DFT results

## h-BN (P63/mmc), interstitial Ni
r²SCAN+rVV10 with HSE06 band edges results
remark: a lower state may be missing; a charge may not be stable
lowest stable charge: -2 e

## 2H-AlN, O interstitial
DD-RSH-CAM results
remark: a lower state may be missing; this method missed its lab check
lowest stable charge: -2 e

## Si-I, C interstitial
HSE06 results
remark: a charge may not be stable; a lower state may be missing; this method missed its lab check
lowest stable charge: -1 e

## tungstenite (WS$_2$) (P6$_3$/mmc), Zn-on-W substitution
DD-RSH-CAM results
remark: a lower state may be missing
lowest stable charge: -2 e

## zinc blende BP, H-on-P substitution
HSE06 results
lowest stable charge: -1 e

## zinc blende ZnSe, Ti interstitial
DD-RSH-CAM results
remark: a lower state may be missing; a further charge may be stable; this method missed its lab check
lowest stable charge: 0.00 e

## β-Ga$_2$O$_3$ (C2/m), Fe-on-Ga substitution, 4i Wyckoff site, 6 O neighbours, mean distance 2.00 Å
HSE06 results
remark: a further charge may be stable; this method missed its lab check
lowest stable charge: -1 e

## ordered Ge$_{0.25}$Si$_{0.75}$ (P$\bar{4}$m2), Ti interstitial, alloy with an ordered atomic arrangement
HSE06 results
remark: a lower state may be missing; a further charge may be stable; this method missed its lab check
lowest stable charge: 0.00 e

## In4AsP3 (P-43m), interstitial W, an ordered alloy
DD-RSH-CAM results
remark: a lower state may be missing; a further charge may be stable; this method missed its lab check
lowest stable charge: 0.00 e

## α-SnO (P4/nmm), Si-on-Sn substitution
HSE06 results
remark: this method missed its lab check
lowest stable charge: 0.00 e

## monoclinic HfO2 (P21/c), N on O's site, on the 4e site with 3 Hf + 1 O neighbours at a mean 2.19 Å
DD-RSH-CAM results
remark: a further charge may be stable; this method missed its lab check
lowest stable charge: -1 e

## rhombohedral YOF (R$\bar{3}$m), Gd-on-Y substitution
r²SCAN with HSE06 band edges results
remark: the carriers may be the host's own; a charge may not be stable; a further charge may be stable
lowest stable charge: -2 e

## Ta3N5 (Cmcm), Cu on Ta's site, on the 8f site with 6 N neighbours at a mean 2.09 Å
r²SCAN with HSE06 band edges results
remark: a charge may not be stable; this method missed its lab check
lowest stable charge: -4 e

## polar orthorhombic ZrO$_2$, Cu-on-Zr substitution
HSE06 results
remark: this method missed its lab check
lowest stable charge: -3 e

## B1 MgO, N interstitial
HSE06 results
remark: a lower state may be missing; the guest may have taken a host atom's site; a charge may not be stable; a further charge may be stable; this method missed its lab check
lowest stable charge: -3 e

## cubic BAs (F-43m), interstitial W
r²SCAN with HSE06 band edges results
remark: a lower state may be missing
lowest stable charge: 0.00 e